Simulation summary

According to r2SCAN+U, Mg9Ni8O18 (P321) has a mass per unit volume of 4.96 g/cm3 and a decomposition energy ΔEd (compound minus competing phases) of 43 meV per atom.

At the r2SCAN+rVV10 level, Ag3 As4 Cs1 Hg2 Se12 Sn1 (P1) shows a mass per unit volume of 5.69 g/cm3 and an atomisation energy per atom of 2.91 eV atom⁻¹.

At the r2SCAN+D4 level, zirconium diiodide (P6_3/mmc) shows a mass per unit volume of 6.07 g/cm3 and a decomposition energy ΔEd (compound minus competing phases) of 28 meV per atom.

At the r2SCAN+U level, O8 Sr1 Th1 V2 (I-4) shows a mass per unit volume of 5.77 g/cm3 and a decomposition energy ΔEd (compound minus competing phases) of 15 meV per atom.

According to r2SCAN+rVV10, Ag1 Au1 Se3 Si1 (Cc) has a mass per unit volume of 6.49 g/cm3, a decomposition energy ΔEd (compound minus competing phases) of 86 meV per atom and an atomisation energy per atom of 3.54 eV atom⁻¹.

At the DFT (r2SCAN) level, ThMn2Fe2P12 (C2/m) shows a mass per unit volume of 5.65 g/cm3, a decomposition energy ΔEd (compound minus competing phases) of 42 meV per atom, an atomisation energy per atom of 4.21 eV atom⁻¹ and a DOS at EF of 0.16 per eV per atom.

According to r2SCAN+rVV10, Ge1 Pb1 Sn2 Te4 (Pm) has a mass per unit volume of 6.74 g/cm3, a decomposition energy ΔEd (compound minus competing phases) of 45 meV per atom and an atomisation energy per atom of 3.25 eV atom⁻¹.

According to r2SCAN+rVV10, As4 Li6 Mo1 Ni1 (I222) has a mass per unit volume of 4.05 g/cm3 and an atomisation energy per atom of 3.35 eV atom⁻¹.

At the r2SCAN+rVV10 level, La8Sn4O3 (Pmm2) shows a mass per unit volume of 6.47 g/cm3, an atomisation energy per atom of 5.59 eV atom⁻¹ and a DOS at EF of 0.183 per eV per atom.

At the r2SCAN+rVV10 level, CuScS2 (P3m1) shows a mass per unit volume of 4.00 g/cm3, a decomposition energy ΔEd (compound minus competing phases) of -30 meV per atom and an atomisation energy per atom of 5.13 eV atom⁻¹.

At the DFT (r2SCAN) level, orthorhombic tin selenide (Pnma) shows a mass per unit volume of 5.85 g/cm3, a decomposition energy ΔEd (compound minus competing phases) of 7 meV per atom and an atomisation energy per atom of 3.34 eV atom⁻¹. Experiment gives SnSe (Pnma) a density of 6.18 g/cm³ (orthorhombic distorted rock salt, 300 K) and a cohesive energy of 619 kJ/mol (heats of formation).

At the DFT (r2SCAN) level, B1 Ca2 Cd2 N1 Pd12 (P-4m2) shows a mass per unit volume of 9.63 g/cm3, a decomposition energy ΔEd (compound minus competing phases) of 111 meV per atom, an atomisation energy per atom of 4.12 eV atom⁻¹ and a DOS at EF of 0.18 per eV per atom.

According to r2SCAN+rVV10, AlHf3S6 (C2/m) has a mass per unit volume of 6.42 g/cm3, a decomposition energy ΔEd (compound minus competing phases) of 93 meV per atom, an atomisation energy per atom of 5.79 eV atom⁻¹ and a DOS at EF of 0.35 per eV per atom.

At the DFT (r2SCAN) level, PdAuAl2 (Fm-3m) shows a mass per unit volume of 9.87 g/cm3, a decomposition energy ΔEd (compound minus competing phases) of 83 meV per atom, an atomisation energy per atom of 4.27 eV atom⁻¹ and a DOS at EF of 0.20 per eV per atom.

At the r2SCAN+rVV10 level, Cs3(P2O2F10)(PF6) (P-1) shows a mass per unit volume of 3.70 g/cm3, a decomposition energy ΔEd (compound minus competing phases) of 65 meV per atom and an atomisation energy per atom of 4.22 eV atom⁻¹.

At the DFT (r2SCAN) level, aluminum vanadate (P-1) shows a mass per unit volume of 3.33 g/cm3, a decomposition energy ΔEd (compound minus competing phases) of -34 meV per atom and an atomisation energy per atom of 6.13 eV atom⁻¹.